1. gas-phase reaction WOF4(PH3) → WOF4 + PH3: a collision-limit estimate on r2SCAN-D4//PBE0-D3(BJ) (remark: not checked against measurements) log10 of an upper bound on the high-pressure rate constant in s⁻¹ (200 °C) 12.1, log10 of an upper bound on the high-pressure rate constant in s⁻¹ (300 °C) 12.9
2. hydroxylated m-HfO2(-111) (2.3 terminal OH nm⁻², 2.3 bridging OH nm⁻²), reaction O-H* + NbF5 → O-NbF4* + HF (first ligand exchange), 1.31 nm² cell: rev-vdW-DF2//r2SCAN+rVV10 (remark: not checked against measurements; other bonds change too) adsorption energy before reaction (negative if bound) -2.98 eV
3. Sc,P co-doped antipolar orthorhombic Pbca HfO2 with 9.38% Sc and 9.38% P on the cation sites, stress-free, one quasi-random Hf26Sc3P3O64 cell: DFT (LDA) (remark: not checked against measurements) shortest edge of the pseudocubic cell 4.973 Å, middle edge of the pseudocubic cell 5.021 Å, longest edge of the pseudocubic cell 5.168 Å
4. aqueous Si–N bond breaking in Si(NHSiH3)2(NH2)–NHSiH3 (model cluster for silicon nitride) by the HO2⁻ ion without breaking its O–O bond, 3 further explicit waters, etchant at 1 mol/L, associative path: r2SCAN-D4/SMD//B3LYP-D4 (remark: this method missed its lab check; the change with temperature is unreliable; ωB97M-V's Si-N barriers are far below those from measured etch rates) log10 of the Eyring rate per bond in s⁻¹ (80 °C, 1 mol/L of etchant) 4.6
5. amorphous InGaZnO4 of low density (4.75 g/cm³), O atom (neighbours Zn at 1.84 Å (which has 3 O), Zn at 1.85 Å (4 O), Zn at 1.96 Å (4 O)), defect-free, quenched sample 6, 1 eV broadening, energy scale calibrated to ZnO's measured peak: r2SCAN with a full core hole (remark: such values missed their lab check; a learned potential made the glass) onset of the O K-edge absorption (where the cross-section reaches 0.25 Mb) 531.65 eV, centroid of the O K-edge absorption (over 528 to 548 eV) 538.70 eV, peak energy of the O K-edge absorption (1st of 2 peaks) 533.6 eV, peak energy of the O K-edge absorption (2nd of 2 peaks) 539.2 eV
6. cubic CoSi in P213, #198, B20 structure, in shear on (001) along [110], other stresses relaxed: RPBE (remark: not checked against measurements) engineering shear strain at the peak stress 24.5 %
7. the aqueous equilibrium [Ti(NH3)(H2O)5]³⁺ ⇌ [Ti(NH3)(OH)(H2O)4]²⁺ + H⁺: LC-ωPBE-D3(BJ)/SMD//B3LYP-D4 with no outer waters and a literature proton hydration energy (remark: the same calculation in ωB97M-V/SMD missed its lab check; the method's mean absolute error on like measurements is 4.1 log units) pKa at 25 °C -4.4
8. hydroxylated w-ZnO(0001) with a bridging OH coverage of 5.6 nm⁻², surface Zn atom (bonded to 3 O, and to O of the adsorbate; 1.2 Å below the adsorbate-free surface's top heavy atom; one of 2 alike) beside intact adsorbed H2O2, coverage 0.92 per nm²: r2SCAN+rVV10 (remark: the slab has an unscreened polarization field; at best metastable, as a reacted form is lower; a bond of the surface opens) shortest bond length Zn-O 2.00 Å, longest bond length Zn-O 2.02 Å, bond length Zn-O (to the adsorbate) 2.09 Å
9. gaseous Zr(OH)3, name: trihydroxozirconium: binary-encounter-Bethe (BEB) theory on G0W0 levels//ωB97X-D3(BJ) (remark: not checked against measurements) electron-impact ionization rate coefficient (Maxwellian electrons, kT = 2 eV) 9.5e-16 m³/s, electron-impact ionization rate coefficient (Maxwellian electrons, kT = 3 eV) 4.6e-15 m³/s, electron-impact ionization rate coefficient (Maxwellian electrons, kT = 5 eV) 2.1e-14 m³/s, electron-impact ionization rate coefficient (Maxwellian electrons, kT = 10 eV) 8.8e-14 m³/s
10. bromellite (BeO), B dopant on a Be site, net spin 0 μB at charge -3 and 1 μB at charge -4, in a metastable form at charge -4: DFT-r2SCAN (remark: the same atoms are lower as another defect; an unsure charge correction; one vibration describes it poorly; such barriers missed their lab check, and real ones can be far lower) classical capture barrier from the configuration-coordinate curves (electron capture at charge -3) 0.54 eV, Marcus capture barrier (electron capture at charge -3) 0.43 eV
11. V/V(110), single adatom at a close-packed step: transition-state theory on PBEsol (remark: the same calculation in r2SCAN+rVV10 missed its lab check on barriers; functionals disagree on its spin) rate per path of hopping along the step's foot (25 °C) 1.9e+09 s⁻¹, rate per path of hopping along the step's foot (100 °C) 8.4e+09 s⁻¹, rate per path of hopping along the step's foot (250 °C) 4.6e+10 s⁻¹, rate per path of hopping along the step's foot (400 °C) 1.2e+11 s⁻¹
12. vacant O site near the interface of SiO2 on both polar faces of Al0.25Ga0.75N, 1.1 Å into the amorphous SiO2 from interface 2, the N face, (000-1), of Al0.25Ga0.75N against SiO2, total charge 0, reaction: Si-Si + a free H atom → Si• + H-Si, or a bridge of H: DFT-r2SCAN (remark: one path at one site in one model; only H's modes are counted, with one too many at the saddle; not checked against measurements) zero-point correction to the forward barrier (with hydrogen) 0.093 eV, zero-point correction to the forward barrier (with deuterium) 0.066 eV, zero-point correction to the reverse barrier (with hydrogen) -0.102 eV, zero-point correction to the reverse barrier (with deuterium) -0.072 eV, zero-point correction to the reaction energy (with hydrogen) 0.195 eV, zero-point correction to the reaction energy (with deuterium) 0.138 eV
13. the reaction Cu(CF3C(O)CC(CF3)O)* → Cu* + CF3C(O)CC(CF3)O* on Al/Cu-terminated η2-CuAl(001) (axes b < c < a): harmonic transition-state theory on RPBE//rev-vdW-DF2 (remark: an earlier saddle may be higher) log10 of the forward rate constant in s⁻¹ (200 °C) 10.5, log10 of the forward rate constant in s⁻¹ (300 °C) 10.8, log10 of the forward rate constant in s⁻¹ (400 °C) 11.0, log10 of the backward rate constant in s⁻¹ (300 °C, per site at unit coverages) 8.4
14. the gas-phase dissociation YCl3(PMe3)⁺ → YCl2(PMe3)⁺ + Cl: ωB97M-V//ωB97X-D3(BJ) (remark: not checked against measurements) dissociation energy at 0 K 2.34 eV
15. intermediate in the gas-phase formation of RhH3(PF3)3 from RhH(PF3)3 and H2 via oxidative addition, singlet, with both the old and the new bonds: ωB97X-D3(BJ) H-H distance (bond that the reaction breaks) 0.86 Å, H-H Mayer bond order (bond that the reaction breaks) 0.66, Rh-H distance (bond that the reaction forms) 1.79 Å, Rh-H Mayer bond order (bond that the reaction forms) 0.34
16. tetragonal NbAl3 in I4/mmm, #139, Cl diffusing interstitially, in the fastest direction, within the (001) plane, under 1 bar of Cl2, as if the solution stayed dilute and no compound formed: r2SCAN+rVV10 + harmonic transition-state theory on rescaled r2SCAN geometries and vibrations (remark: not checked against measurements) log10 of the permeability in atoms/(m s) (100 °C) -60.0, log10 of the permeability in atoms/(m s) (400 °C) -25.3, log10 of the permeability in atoms/(m s) (800 °C) -9.2